With LAK on r²SCAN geometries, we obtain for an In atom (neighbours O at 2.05, 2.05, 2.10, 2.17 and 2.35 Å; nearest metal In at 3.29 Å; 4.83 Å from the defect) at an O vacancy (charge +1; the missing O was bonded to 3 In and 1 Ga; nearest metals In at 1.9 Å, Ga at 2.2 Å, In at 2.7 Å, In at 3.4 Å and In at 3.6 Å) in amorphous In-Ga-Zn oxide (In:Ga:Zn = 2:1:1) (remark: a learned potential made the glass; this form is never the stable one in HSE06) a net s spin on the atom (in its PAW sphere) of 0.005 electrons, a net p spin on the atom (in its PAW sphere) of 0.004 electrons and a net d spin on the atom (in its PAW sphere) of 0.001 electrons.
Calculations on an O atom (neighbours Ga at 1.87 Å (which has 5 O), Zn at 1.91 Å (4 O), In at 2.05 Å (5 O); 2.52 Å from the defect) at interstitial H (charge 0; as H on metal; nearest metals Zn at 1.8 Å, Ga at 2.7 Å, Zn at 2.8 Å, Ga at 3.1 Å and Ga at 3.2 Å) in amorphous phase of InGaZnO$_4$ (3 K/ps quench) with HSE06 on r²SCAN geometries (remark: a learned potential made the glass; this form is never the stable one in HSE06) yield a net s spin on the atom (in its PAW sphere) of 0.004 electrons and a net p spin on the atom (in its PAW sphere) of 0.049 electrons.
With r²SCAN, we obtain for an H atom (neighbours In at 1.83 Å (which has 4 O), In at 2.12 Å (5 O); nearest O at 2.71 and 2.72 Å) at an O vacancy holding two H (charge +1; as two H on metals; the missing O was bonded to 2 In and 1 Zn; nearest metals Zn at 1.8 Å, In at 2.1 Å, In at 2.2 Å, In at 3.2 Å and In at 3.4 Å) in a-InZnO (In:Zn = 1:1) (remark: a learned potential made the glass; the structure isn't a minimum in HSE06; this form is never the stable one in HSE06) a net s spin on the atom (in its PAW sphere) of 0.026 electrons.
With HSE06 on r²SCAN geometries, we obtain for an O atom (neighbours In at 2.13 Å (which has 4 O), In at 2.28 Å (6 O), In at 2.31 Å (6 O), In at 2.35 Å (5 O); 2.76 Å from the defect) at an O vacancy (charge +1; the missing O was bonded to 2 In and 2 Zn; nearest metals Zn at 2.0 Å, In at 2.1 Å, In at 2.3 Å, Zn at 2.4 Å and In at 3.2 Å) in amorphous oxide with a metal composition of In:Ga:Zn = 1:1:2 (remark: a learned potential made the glass; this form is never the stable one in HSE06) a net s spin on the atom (in its PAW sphere) of 0.007 electrons and a net p spin on the atom (in its PAW sphere) of 0.048 electrons.
Calculations on an O atom (neighbours Zn at 1.92 Å (which has 4 O), In at 2.20 Å (6 O), In at 2.28 Å (6 O), In at 2.31 Å (6 O); H at 2.24 Å; 2.24 Å from the defect) at interstitial H (charge 0; as H on metal; nearest metals Zn at 1.7 Å, Zn at 1.8 Å, In at 2.3 Å, In at 2.7 Å and Zn at 3.5 Å) in amorphous In-Zn oxide (In:Zn = 1:2) with HSE06 on r²SCAN geometries (remark: a learned potential made the glass; this form is never the stable one in HSE06) yield a net s spin on the atom (in its PAW sphere) of 0.006 electrons and a net p spin on the atom (in its PAW sphere) of 0.126 electrons.
Calculations on an O atom (neighbours Zn at 1.92 Å (which has 3 O), Zn at 1.93 Å (4 O), Zn at 1.96 Å (4 O), Zn at 2.05 Å (5 O); 3.56 Å from the defect) at an O vacancy (charge +1; the missing O was bonded to 1 Ga and 3 Zn; nearest metals Zn at 2.0 Å, Zn at 2.1 Å, Zn at 2.3 Å, Zn at 3.0 Å and Ga at 3.0 Å) in a-GaZnO (Ga:Zn = 1:2) with HSE06 on r²SCAN geometries (remark: a learned potential made the glass; this form is never the stable one in HSE06) yield a net s spin on the atom (in its PAW sphere) of 0.004 electrons and a net p spin on the atom (in its PAW sphere) of 0.042 electrons.
Calculations on an O atom (neighbours Ga at 1.82 Å (which has 4 O), Ga at 1.90 Å (4 O), Ga at 1.92 Å (5 O); 2.94 Å from the defect) at an O vacancy (charge +1; the missing O was bonded to 3 Ga; nearest metals Ga at 1.7 Å, Ga at 1.7 Å, Ga at 1.8 Å, Ga at 3.7 Å and Ga at 3.7 Å) in Ga$_2$O$_3$ (amorphous) with LAK on r²SCAN geometries (remark: a learned potential made the glass; this form is never the stable one in HSE06) yield a net s spin on the atom (in its PAW sphere) of 0.008 electrons and a net p spin on the atom (in its PAW sphere) of 0.071 electrons.
Calculations on an H atom (neighbours Ga at 1.67 Å (which has 4 O), Ga at 1.94 Å (4 O); nearest O at 2.43 and 2.52 Å) at an O vacancy holding two H (charge +1; as one H on metal and a hydroxyl; the missing O was bonded to 3 Ga; nearest metals Ga at 1.8 Å, Ga at 1.9 Å, Ga at 2.3 Å, Zn at 2.8 Å and Ga at 3.0 Å) in a-GaZnO (Ga:Zn = 5:1) with LAK on r²SCAN geometries (remark: a learned potential made the glass; this form is never the stable one in HSE06) yield a net s spin on the atom (in its PAW sphere) of 0.005 electrons.
Calculations on a Ga atom (neighbours O at 1.82, 1.82 and 1.87 Å; nearest metal Zn at 2.71 Å; 1.87 Å from the defect) at an O vacancy (charge +1; the missing O was bonded to 2 Ga and 1 Zn; nearest metals Ga at 1.9 Å, Zn at 2.2 Å, Ga at 2.9 Å, Ga at 3.0 Å and Ga at 3.6 Å) in a-GaZnO (Ga:Zn = 1:1) with HSE06 on r²SCAN geometries (remark: a learned potential made the glass; this form is never the stable one in HSE06) yield a net s spin on the atom (in its PAW sphere) of 0.045 electrons, a net p spin on the atom (in its PAW sphere) of 0.082 electrons and a net d spin on the atom (in its PAW sphere) of 0.016 electrons.
Calculations on an O atom (neighbours Ga at 1.80 Å (which has 3 O), Zn at 1.93 Å (4 O), In at 2.18 Å (6 O); 4.39 Å from the defect) at an O vacancy holding one H (charge 0; as H on metal; the missing O was bonded to 1 In and 2 Ga; nearest metals Ga at 1.9 Å, In at 2.1 Å, Ga at 2.6 Å, Zn at 2.7 Å and In at 3.3 Å) in amorphous In-Ga-Zn oxide (In:Ga:Zn = 1:2:1) with r²SCAN (remark: a learned potential made the glass; this form is never the stable one in HSE06) yield a net s spin on the atom (in its PAW sphere) of 0.003 electrons and a net p spin on the atom (in its PAW sphere) of 0.038 electrons.
With HSE06 on r²SCAN geometries, we obtain for a Zn atom (neighbours O at 1.89, 1.95 and 1.99 Å; nearest metal Zn at 2.89 Å; 1.95 Å from the defect) at an O vacancy (charge +1; the missing O was bonded to 1 In and 3 Zn; nearest metals Zn at 1.7 Å, Zn at 1.9 Å, In at 2.1 Å, Zn at 2.5 Å and Ga at 3.6 Å) in amorphous oxide with a metal composition of In:Ga:Zn = 1:1:4 (remark: a learned potential made the glass; it may ionize in a larger cell; this form is never the stable one in HSE06) a net s spin on the atom (in its PAW sphere) of 0.021 electrons, a net p spin on the atom (in its PAW sphere) of 0.026 electrons and a net d spin on the atom (in its PAW sphere) of 0.009 electrons.
With LAK on r²SCAN geometries, we obtain for an In atom (neighbours O at 2.04, 2.07, 2.11, 2.15 and 2.34 Å; nearest metal Ga at 3.25 Å; 5.06 Å from the defect) at an O vacancy (charge +1; the missing O was bonded to 1 In and 2 Zn; nearest metals In at 2.0 Å, Zn at 2.0 Å, Zn at 2.5 Å, In at 3.4 Å and In at 3.4 Å) in amorphous oxide with a metal composition of In:Ga:Zn = 1:3:2 (remark: a learned potential made the glass; this form is never the stable one in HSE06) a net s spin on the atom (in its PAW sphere) of 0.001 electrons, a net p spin on the atom (in its PAW sphere) of 0.000 electrons and a net d spin on the atom (in its PAW sphere) of 0.000 electrons.
With r²SCAN, we obtain for a Zn atom (neighbours O at 1.91, 1.94 and 1.96 Å; nearest metal Zn at 2.97 Å; 2.37 Å from the defect) at an O vacancy (charge +1; the missing O was bonded to 4 Zn; nearest metals Zn at 1.9 Å, Zn at 2.1 Å, Zn at 2.3 Å, Zn at 2.4 Å and Zn at 3.4 Å) in a-InZnO (In:Zn = 1:3) (remark: a learned potential made the glass; the structure isn't a minimum in HSE06; it may ionize in a larger cell; this form is never the stable one in HSE06) a net s spin on the atom (in its PAW sphere) of 0.004 electrons, a net p spin on the atom (in its PAW sphere) of 0.006 electrons and a net d spin on the atom (in its PAW sphere) of 0.007 electrons.
Calculations on an O atom (neighbours Ga at 1.86 Å (which has 4 O), In at 2.16 Å (5 O), In at 2.23 Å (6 O), In at 2.33 Å (6 O); 2.77 Å from the defect) at an O vacancy (charge +1; the missing O was bonded to 2 In, 1 Ga and 1 Zn; nearest metals Ga at 1.8 Å, In at 2.3 Å, In at 2.4 Å, Zn at 2.5 Å and Ga at 3.2 Å) in amorphous In-Ga-Zn oxide (In:Ga:Zn = 2:1:3) with HSE06 on r²SCAN geometries (remark: a learned potential made the glass; it may ionize in a larger cell; this form is never the stable one in HSE06) yield a net s spin on the atom (in its PAW sphere) of 0.007 electrons and a net p spin on the atom (in its PAW sphere) of 0.035 electrons.
Calculations on a Ga atom (neighbours O at 1.85, 1.90, 1.94, 1.97 and 2.08 Å; nearest metal Ga at 2.91 Å; 5.39 Å from the defect) at an O vacancy (charge +1; the missing O was bonded to 2 Ga and 2 Zn; nearest metals Ga at 2.2 Å, Ga at 2.3 Å, Zn at 2.4 Å, Zn at 2.6 Å and Ga at 3.5 Å) in a-GaZnO (Ga:Zn = 2:1) with LAK on r²SCAN geometries (remark: a learned potential made the glass; this form is never the stable one in HSE06) yield a net s spin on the atom (in its PAW sphere) of 0.002 electrons, a net p spin on the atom (in its PAW sphere) of 0.002 electrons and a net d spin on the atom (in its PAW sphere) of 0.000 electrons.
With r²SCAN, we obtain for an H atom (neighbours Ga at 1.69 Å (which has 3 O), Zn at 1.73 Å (2 O); nearest O at 2.72 and 2.74 Å) at an O vacancy holding one H (charge 0; as H on metal; the missing O was bonded to 1 Ga and 3 Zn; nearest metals Zn at 1.8 Å, Ga at 1.9 Å, Zn at 2.2 Å, Zn at 2.7 Å and Zn at 3.5 Å) in amorphous oxide with a metal composition of In:Ga:Zn = 1:3:6 (remark: a learned potential made the glass; it may ionize in a larger cell; this form is never the stable one in HSE06) a net s spin on the atom (in its PAW sphere) of 0.016 electrons.
Calculations on an O atom (neighbours Zn at 1.93 Å (which has 4 O), Zn at 2.00 Å (4 O), Zn at 2.02 Å (4 O), In at 2.33 Å (6 O); 3.11 Å from the defect) at an O vacancy (charge +1; the missing O was bonded to 2 In and 2 Zn; nearest metals In at 1.8 Å, Zn at 2.3 Å, Zn at 2.6 Å, In at 2.6 Å and Zn at 3.3 Å) in a-InZnO (In:Zn = 2:1) with HSE06 on r²SCAN geometries (remark: a learned potential made the glass; it may ionize in a larger cell; this form is never the stable one in HSE06) yield a net s spin on the atom (in its PAW sphere) of 0.007 electrons and a net p spin on the atom (in its PAW sphere) of 0.085 electrons.
Calculations on a Ga atom (neighbours O at 1.81, 1.81 and 1.87 Å; nearest metal Ga at 3.14 Å; 1.75 Å from the defect) with the most spin in its sphere at an O vacancy (charge +1; the missing O was bonded to 3 Ga; nearest metals Ga at 1.7 Å, Ga at 2.1 Å, Ga at 2.4 Å, Ga at 3.4 Å and In at 3.6 Å) in amorphous oxide with a metal composition of In:Ga:Zn = 1:4:1 with r²SCAN (remark: a learned potential made the glass; this form is never the stable one in HSE06) yield a net s spin on the atom (in its PAW sphere) of 0.054 electrons, a net p spin on the atom (in its PAW sphere) of 0.075 electrons and a net d spin on the atom (in its PAW sphere) of 0.010 electrons.
Calculations on an O atom (neighbours Ga at 1.97 Å (which has 5 O), Zn at 1.98 Å (4 O), Zn at 2.10 Å (5 O), In at 2.15 Å (4 O); 3.22 Å from the defect) at an O vacancy holding one H (charge 0; as H on metal; the missing O was bonded to 3 In; nearest metals In at 1.9 Å, In at 2.1 Å, In at 2.5 Å, Zn at 2.6 Å and In at 3.6 Å) in amorphous In-Ga-Zn oxide (In:Ga:Zn = 3:1:1) with HSE06 on r²SCAN geometries (remark: a learned potential made the glass; this form is never the stable one in HSE06) yield a net s spin on the atom (in its PAW sphere) of 0.004 electrons and a net p spin on the atom (in its PAW sphere) of 0.079 electrons.
With r²SCAN, we obtain for an In atom (neighbours O at 2.10, 2.12, 2.19, 2.23, 2.26 and 2.38 Å; nearest metal Ga at 2.98 Å; 4.91 Å from the defect) at an O vacancy (charge +1; the missing O was bonded to 2 Ga and 1 Zn; nearest metals Ga at 1.8 Å, Zn at 2.0 Å, In at 2.5 Å, Ga at 3.0 Å and Zn at 3.2 Å) in amorphous In-Ga-Zn oxide (In:Ga:Zn = 2:3:1) (remark: a learned potential made the glass; it may ionize in a larger cell; this form is never the stable one in HSE06) a net s spin on the atom (in its PAW sphere) of 0.007 electrons, a net p spin on the atom (in its PAW sphere) of 0.002 electrons and a net d spin on the atom (in its PAW sphere) of 0.001 electrons.
Calculations on an O atom (neighbours Zn at 1.95 Å (which has 4 O), Zn at 2.00 Å (4 O), In at 2.14 Å (3 O), In at 2.25 Å (6 O); 3.32 Å from the defect) at an O vacancy (charge +1; the missing O was bonded to 1 In, 1 Ga and 2 Zn; nearest metals In at 1.8 Å, Zn at 2.2 Å, Zn at 2.6 Å, Ga at 3.0 Å and Ga at 3.6 Å) in amorphous oxide with a metal composition of In:Ga:Zn = 3:1:2 with r²SCAN (remark: a learned potential made the glass; this form is never the stable one in HSE06) yield a net s spin on the atom (in its PAW sphere) of 0.005 electrons and a net p spin on the atom (in its PAW sphere) of 0.052 electrons.
With LAK on r²SCAN geometries, we obtain for an O atom (neighbours Ga at 1.84 Å (which has 3 O), Ga at 1.88 Å (4 O), In at 2.20 Å (5 O); 2.05 Å from the defect) at an O vacancy (charge +1; the missing O was bonded to 1 In and 2 Ga; nearest metals Ga at 1.5 Å, Ga at 2.0 Å, In at 2.5 Å, Ga at 3.3 Å and Ga at 3.6 Å) in a-InGaO (In:Ga = 1:5) (remark: a learned potential made the glass; this form is never the stable one in HSE06) a net s spin on the atom (in its PAW sphere) of 0.007 electrons and a net p spin on the atom (in its PAW sphere) of 0.078 electrons.
With HSE06 on r²SCAN geometries, we obtain for an In atom (neighbours O at 2.05, 2.08, 2.12, 2.25 and 2.47 Å; nearest metal Zn at 2.94 Å; 6.4 Å from the defect) at an O vacancy holding one H (charge 0; as H on metal; the missing O was bonded to 3 In and 1 Zn; nearest metals Zn at 1.9 Å, In at 2.5 Å, Zn at 2.6 Å, In at 2.6 Å and In at 2.8 Å) in amorphous oxide with a metal composition of In:Ga:Zn = 5:1:6 (remark: a learned potential made the glass; the structure isn't a minimum in HSE06; it may ionize in a larger cell; this form is never the stable one in HSE06) a net s spin on the atom (in its PAW sphere) of 0.005 electrons, a net p spin on the atom (in its PAW sphere) of 0.000 electrons and a net d spin on the atom (in its PAW sphere) of 0.000 electrons.
With HSE06 on r²SCAN geometries, we obtain for an In atom (neighbours O at 2.13, 2.19, 2.22, 2.23, 2.23 and 2.29 Å; nearest metal Ga at 3.09 Å; 4.83 Å from the defect) at an O vacancy (charge +1; the missing O was bonded to 1 In and 2 Ga; nearest metals Ga at 1.7 Å, Ga at 1.7 Å, In at 2.6 Å, In at 3.6 Å and In at 3.9 Å) in a-InGaO (In:Ga = 1:1) (remark: a learned potential made the glass; this form is never the stable one in HSE06) a net s spin on the atom (in its PAW sphere) of 0.002 electrons, a net p spin on the atom (in its PAW sphere) of 0.001 electrons and a net d spin on the atom (in its PAW sphere) of 0.001 electrons.